SrGaGeH (space group P3m1) | r²SCAN | Ge 4p PDOS per atom integrated over occupied states 3.4 | occupied Ge 4p band center relative to the valence band maximum -2.06 eV | H 1s PDOS per atom integrated over occupied states 1.3 | occupied H 1s band center relative to the valence band maximum -4.80 eV
C8H3BrS3 (space group P21/c) | r²SCAN+rVV10 | average electron effective mass 3.40 m_0
K4SnBr6 (space group R-3c), Mössbauer signal from 119Sn nuclei | r²SCAN+rVV10 | isomer shift at Sn nuclei (CaSnO3 or SnO2 standard) 4.23 mm/s | quadrupolar splitting for Sn 0.05 mm/s | Vzz at the Sn nucleus -0.66 ×10²¹ V/m² | EFG asymmetry (Sn) 0.00
Y8Pt3Te4Se (space group R-3m) | r²SCAN+rVV10 | Y–Pt nearest-neighbor distance 2.83 Å | Y–Se nearest-neighbor distance 2.93 Å | Y–Te nearest-neighbor distance 3.08 Å
Cs3KIn2Br6 (space group C2/m) | r²SCAN+rVV10 | density-of-states mass of conduction electrons 1.6 m_0 | electron effective density of states (Nc) at room temperature 4.9e+19 cm⁻³ | energy separation to the next conduction band 0.06 eV | effective mass (holes) 3.3 m_0 | effective hole mass for density of states calculations 4.7 m_0 | effective DOS Nv (T = 300 K) 2.6e+20 cm⁻³
Na2Nb2(P2O7)3 (space group P63/m) | r²SCAN | P–O nearest-neighbor distance 1.47 Å | Nb–O nearest-neighbor distance 1.96 Å | Na–O nearest-neighbor distance 2.34 Å
K4CdAsP (space group R3m) | r²SCAN+rVV10 | density-of-states mass of conduction electrons 0.28 m_0 | electron effective density of states (Nc) at room temperature 3.6e+18 cm⁻³ | energy separation to the next conduction band 1.97 eV | effective mass (holes) 3.5 m_0 | effective hole mass for density of states calculations 8.1 m_0 | effective DOS Nv (T = 300 K) 5.8e+20 cm⁻³
Pd4AuHgAs (space group P4/mmm) | r²SCAN | real permittivity ε′ at 633 nm -6.1 | optical dielectric constant (imaginary part, 633 nm) 21
Ag2V3TeS6 (space group Amm2) | HSE06 | magnitude of the largest V magnetic moment within atomic spheres 1.22 Bohr magnetons
γ-Au9In4 | r²SCAN | mean Bader effective charge QB of Au -0.39 e | mean Bader effective charge QB of In 0.87 e
HgGaCl4 (space group P-1) | r²SCAN+rVV10 | energy separation between the two highest valence bands 0.69 eV
CaMg3Pd (space group Cmmm) | r²SCAN | color coordinate L* 89 | CIE a* 0.00 | CIELAB b* 4 | CIELAB chroma 4